Simulation summary

According to r²SCAN, Ti6Al4Na2RbN13 in #164 has a bulk modulus of 171 GPa. According to r²SCAN, a (11-1) slab of UZnO4 in #13 has a surface energy of 0.64 J/m². According to r²SCAN, Ti3Ac4O12 in #139 has a net magnetic moment of 0.00 μB per atom. At the r²SCAN level, CdTl4O3 in #166 shows an electronic permittivity by r2SCAN of 8.89. At the GGA-PBEsol level, a (102) slab of La3CTe in #62 shows a work function of 2.96 eV. At the r²SCAN+rVV10 level, CsSi3P2 in #38 shows a density of 2.90 g/cm³, an energy above competing phases of 83 meV/atom and a cohesive energy of 4.00 eV/atom. At the r²SCAN+rVV10 level, InCu2BS4 in #82 shows a formation energy of -0.52 eV per atom. At the r²SCAN level, BeCu8Pt16Lu7 in #44 shows a net magnetic moment of 0.00 μB per atom.